DFT results

[transition-state theory on HSE06-D3(BJ)//r2SCAN+rVV10 with a ωB97M-V cluster correction] α-cristobalite SiO2(101) with a single-silanol surface concentration of 4.9 × 10¹⁴ cm⁻², reaction O-InEt2* + H2O → O-InEt(OH)* + C2H6 (co-reactant's ligand exchange; following O-H* + InEt3 → O-InEt2* + C2H6; the grafted In is bonded to one O and one OH of the surface), slab area 1.63 nm² per cell (remark: r2SCAN+rVV10 missed its lab check on barriers): log10 of the barrier-crossing rate in s⁻¹ per vacant site from the gas phase at 100 °C and 1 Torr = -4.5, log10 of the barrier-crossing rate in s⁻¹ per vacant site from the gas phase at 200 °C and 1 Torr = -3.1, log10 of the barrier-crossing rate in s⁻¹ per vacant site from the gas phase at 300 °C and 1 Torr = -2.2, log10 of the barrier-crossing rate in s⁻¹ per vacant site from the gas phase at 400 °C and 1 Torr = -1.6, common logarithm of the rate coefficient in s⁻¹ for reaction from the adsorbed state at T = 100 °C = -3.6, common logarithm of the rate coefficient in s⁻¹ for reaction from the adsorbed state at T = 200 °C = -0.3